Simulation summary

r2SCAN+rVV10 predicts that the band of the symmetric N-H stretch of weakly hydrogen-bonded NH2 bonded to Si (one mode per cell) at the reacting site after the step N-H* + SiMe2(NMe2)2 → N-SiMe2(NMe2)* + HNMe2 on β-Si3N4(0001) covered with NH2 (6.0 nm⁻²) and NH (6.0 nm⁻²) (in-plane cell area of 1.5 nm²) (remark: such values missed their lab check in r2SCAN+rVV10; the product may have lower forms; rough for a hydrogen-bonded group) has an anharmonic wavenumber (Morse estimate) of 3297 cm-1.
r2SCAN gives a Si dangling bond (backed by three C) near the interface of SiO2 on the polar faces of 4H-SiC (model 3) (0.6 Å into the 4H-SiC from interface 1, the Si face, (0001), of 4H-SiC against SiO2, total charge +1, reaction: Si-H → bare Si + H in a nearby bond) (remark: one path at one site in one model; the bonds that change differ from those named; the same calculation in HSE06 missed its lab check) a reverse barrier of 0.97 eV.
transition-state theory on rev-vdW-DF2//r2SCAN+rVV10 gives the reaction HfCp(NMe2)3 → Hf(C5H5)(NMe2)2* + NMe2* (HfCp(NMe2)3 = (cyclopentadienyl)tris(dimethylamido)hafnium) at a full inhibitor layer of N,N-dimethylaniline (bound by PhNMe2 → C8H10N* + ½ H2; 2.0 per nm²) on W(110) (clean surface) (cell footprint 1.48 nm², gas pressure set to 10 Pa) (remark: not checked against measurements; from a constrained structure, not a true saddle; with estimated vibrations) a log10 of the rate constant of the reaction from the adsorbed state in s⁻¹ (250 °C) of -54.8.
r2SCAN gives a substitutional N impurity at the O site neighboring a substitutional N impurity at the O site in anatase TiO2 (space group I4_1/amd) (charge state +2) a Bader charge of O (mean over 2 atoms 4.9 Å from the defect's centre) of -1.12 e.
LDA gives antipolar orthorhombic (Pbca) HfO2 with Ce on 12.5% of the cation sites, with the dopants clustered on neighbouring sites (no external stress, supercell composition Hf28Ce4O64) (remark: not checked against measurements) an energy relative to the polar Pca21 phase of -12.5 meV per formula unit.
HSE06 on r2SCAN geometries gives a Zn atom (bonded to 4 O; to 5 O without the defect; 2.41 Å from the defect) at an O vacancy (charge +2; the missing O was bonded to 4 Zn; nearest metals Zn at 2.0 Å, Zn at 2.4 Å, Zn at 2.4 Å, Zn at 2.5 Å and Zn at 3.2 Å) in amorphous indium-zinc oxide (1:5 In:Zn) (remark: such values missed their lab check; a learned potential made the glass; includes a lasting rearrangement of the glass) a quadrupole coupling C_Q of ⁶⁷Zn of 23.0 MHz.
HSE06 gives a Ga vacancy in beta-Ga2O3 (space group C2/m) (charge 0, spin 1/2, on the Ga site with 4 O at a mean 1.84 Å, about C1 symmetry, nucleus: Ga with 5 O at 1.88 to 2.10 Å, 3.79 Å from the atom with the most spin) (remark: this charge is never the stable one) a quadrupole coupling eQVzz/h of ⁶⁹Ga of 29.2 MHz, a field-gradient asymmetry η of 0.88, a net spin on the atom (in its Voronoi cell) of 0.002 electrons and a net d spin on the atom (in its PAW sphere) of 0.001 electrons.
CCSD(T)//ωB97X-D3(BJ) predicts that the CO⁺ + Au + 2e⁻ fragmentation channel of gas-phase Au(CO) under electron ionization (remark: not checked against measurements) has a thermochemical threshold energy at 0 K of 14.54 eV.